DFT results

Calculations on an isolated pair of neutral Be and V atoms (lowest electronic state found, relative to the separate atoms) with scalar-relativistic MP2 (remark: not checked against measurements) yield an E_int at R = 0.3 Å of 886.4 eV, an E_int at R = 0.35 Å of 607.5 eV, an E_int at R = 0.4 Å of 432.3 eV, an E_int at R = 0.45 Å of 318.4 eV, an E_int at R = 0.5 Å of 241.2 eV and an E_int at R = 0.6 Å of 144.4 eV.
Calculations on the transition state of the gas-phase reaction Hf(CH3)2Cp2 + SiCl(OSiH3)3 → Hf(CH3)Cp2Cl + Si(CH3)(OSiH3)3 (singlet path; second reactant: a molecular model of a chloride; surface modeled: silica) with ωB97X-D3(BJ) yield a Si···C separation in the nascent bond of 2.03 Å and a Mayer bond order of the forming Si-C bond of 0.78.
Calculations on a C atom (bonded to 2 H and 2 C; 2.9 Å above the adsorbate-free surface's top heavy atom) of intact adsorbed butanal on clean TiN(100) surface (coverage 0.86 per nm²) with PBEsol ΔSCF on r2SCAN+rVV10 geometries (remark: not checked against measurements; the hole is probably overscreened in this small cell) yield a core-level C 1s binding-energy shift (relative to C bonded to 2 H and 2 C in gaseous butanal, 1.52 and 1.52 Å from its heavy neighbours, after adding the adsorbate-free surface's work function) of -2.58 eV.
With rev-vdW-DF2, we obtain for a parallel bilayer of GaSe-type AlTe on InSe sliding from AbbA BccB to AbbA CaaC stacking (sites lettered from the bottom, anions in capitals, strained to a common lattice) (remark: not checked against measurements) a lattice constant a of 4.062 Å, an electrostatic potential step change (top − bottom, in vacuum) of 35.9 mV and a magnitude of ΔP_2D/2 on switching (out-of-plane dipole per unit area) of 0.159 pC/m.
Calculations on the gas-phase dissociative electron attachment e⁻ + 1-C4H8 → allyl⁻ + CH3 (parent molecule: 1-butene, allyl: allyl radical) with ωB97M-V//ωB97X-D3(BJ) (remark: not checked against measurements) yield an E_th (thermochemical, 0 K) of 2.69 eV.
With CCSD(T)//ωB97X-D3(BJ), we obtain for gaseous WCl2(OH) (name: dichloro(hydroxo)tungsten) (remark: not checked against measurements) a vertical ionization potential of 8.22 eV and an EA_vert of 1.25 eV.
With rev-vdW-DF2, we obtain for the band of the C-C stretch of CH bonded to two C and Hf (2 modes per cell) at the reacting site after the step Si-H* + HfCp(NMe2)3 → Si-Hf(C5H5)(NMe2)2* + HNMe2 on H–Si(100)(2×1) with one Si–H bond per dimer atom (1.2 nm² cell) (remark: the product may have lower forms) a harmonic vibrational frequency (intensity-weighted average) of 1360 cm-1.
Calculations on the aqueous cleavage of the Si-Si bond of SiH(OSiH3)(SiH3)-SiH3 (a cluster model of silicon's native oxide) by HF (3 further explicit waters, etchant at 1 mol/L, associative path) with PBE0-D3(BJ)/SMD//B3LYP-D4 (remark: this method missed its lab check) yield a Gibbs free energy of the reactant complex relative to the separated reactants at 25 °C of 29.1 kJ/mol, a G(TS1) − ΣG(isolated reactants) at 25 °C (Si–F bond formation and 2 H transfers) of 55.7 kJ/mol, a ΔG(separated reactants → intermediate adduct) at 25 °C of 46.3 kJ/mol, a ΔG(TS2) vs. separated reactants (Si–Si cleavage, 2 H transfers, 25 °C) of 90.0 kJ/mol and a ΔG of the product complex vs. separated reactants (25 °C) of -51.9 kJ/mol.